Simulation summary

a-La₀.₈P₀.₂O₁.₇ deposited on GaN | r²SCAN (remark: a learned potential made the glass) | volumetric mass density of the gate dielectric: 5.47 g/cc | insulator's high-frequency relative permittivity ε_∞: 3.67
a-Ti₀.₆P₀.₄O₂.₂ deposited on GaN | r²SCAN (remark: a learned potential made the glass) | volumetric mass density of the gate dielectric: 2.46 g/cc | insulator's high-frequency relative permittivity ε_∞: 3.13
amorphous Ba0.6Nd0.4O1.2 on 4H-SiC | r²SCAN (remark: a learned potential made the glass) | volumetric mass density of the gate dielectric: 5.57 g/cc | insulator's high-frequency relative permittivity ε_∞: 3.71
a-AlSmO₃ deposited on GaN | r²SCAN (remark: a learned potential made the glass) | volumetric mass density of the gate dielectric: 5.32 g/cc | insulator's high-frequency relative permittivity ε_∞: 3.33
a-Si₀.₈Sr₀.₂O₁.₈ deposited on GaN | r²SCAN (remark: a learned potential made the glass) | volumetric mass density of the gate dielectric: 2.60 g/cc | insulator's high-frequency relative permittivity ε_∞: 2.25
a-AlLaO₃ deposited on GaN | r²SCAN (remark: a learned potential made the glass) | volumetric mass density of the gate dielectric: 4.78 g/cc | insulator's high-frequency relative permittivity ε_∞: 3.42
a-LaO₀.₉₁N₀.₃₉ deposited on 4H-SiC | r²SCAN (remark: a learned potential made the glass) | volumetric mass density of the gate dielectric: 5.76 g/cc | insulator's high-frequency relative permittivity ε_∞: 5.00
a-CaZrO₃ deposited on 4H-SiC | r²SCAN (remark: a learned potential made the glass) | volumetric mass density of the gate dielectric: 4.05 g/cc | insulator's high-frequency relative permittivity ε_∞: 3.63
a-La₀.₆P₀.₄O₁.₉ deposited on 4H-SiC | r²SCAN (remark: a learned potential made the glass) | volumetric mass density of the gate dielectric: 4.70 g/cc | insulator's high-frequency relative permittivity ε_∞: 3.18
a-SiTiO₄ deposited on 4H-SiC | r²SCAN (remark: a learned potential made the glass) | volumetric mass density of the gate dielectric: 2.43 g/cc | insulator's high-frequency relative permittivity ε_∞: 2.85
a-B₂Hf₂O₇ deposited on GaN | r²SCAN (remark: a learned potential made the glass) | volumetric mass density of the gate dielectric: 5.60 g/cc | insulator's high-frequency relative permittivity ε_∞: 3.05
amorphous P2Ti2O9 on GaN | r²SCAN (remark: a learned potential made the glass) | volumetric mass density of the gate dielectric: 2.40 g/cc | insulator's high-frequency relative permittivity ε_∞: 2.94
a-Al₀.₇B₀.₃N deposited on GaN | r²SCAN (remark: a learned potential made the glass) | volumetric mass density of the gate dielectric: 2.64 g/cc | insulator's high-frequency relative permittivity ε_∞: 3.90